Simulation summary

Crystal & Symmetry & System & Functional & Remark & Result \\
\hline
hexagonal Rb2S2 & P-62m & P incorporated on the S sublattice, site 4h at 1/3 2/3 0.18, in the growth that favours it most & r2SCAN+rVV10 with HSE06 band edges & - & ΔE_f(q = +1) with the Fermi energy at the VBM 2.69 eV; ΔE_f(q = 0) with the Fermi energy at the VBM 2.80 eV; ΔE_f(q = -1) with the Fermi energy at the VBM 4.61 eV \\
(10-11)-oriented rhombohedral O12Y6Zr surface & R-3 & terminated by O over O and Y & r2SCAN & - & O surface-atom displacement along the outward normal, referenced to the slab center 0.02 Å \\
(010)-oriented triclinic As4O20Zr3 surface & P-1 & terminated by O over O and O, from the bulk band edges & r2SCAN & - & ionization energy 8.65 eV \\
(100)-oriented orthorhombic CuSe2 surface & Pnnm & terminated by Se over Cu & r2SCAN & - & Se surface-atom displacement along the outward normal, referenced to the slab center -0.01 Å \\
hexagonal GaInO7Zn4 & P6_3/mmc & Ga and Zn on each other's sites, charge: 0 & r2SCAN & - & antisite pair formation energy (nearby sites) -0.22 eV \\
Ba7Bi3O2 & I4/mmm & (101) surface, ending in BaO over Ba and, on the other side, ending in Ba over Bi & r2SCAN+rVV10 & - & mean specific surface energy 0.55 J m⁻²; average isotropic surface stress (positive = tensile) 0.7 N/m \\
rhombohedral F6Na2RbTm & R3 & O incorporated on the F sublattice, site 9b at 0.01 0.34 0.13, in the growth that favours it most & r2SCAN with HSE06 band edges & - & ΔE_f(q = +2) with the Fermi energy at the VBM -0.90 eV; ΔE_f(q = +1) with the Fermi energy at the VBM 0.05 eV; ΔE_f(q = 0) with the Fermi energy at the VBM 1.76 eV; ΔE_f(q = -1) with the Fermi energy at the VBM 6.53 eV \\
monoclinic HfO2 & P2_1/c & Zr incorporated on the Hf sublattice adjacent to interstitial Li & PBE0 & some electrons of Zr_Hf–Li_i(0) may be the host's own & transition level ε(+/0) measured from the VBM 5.55 eV \\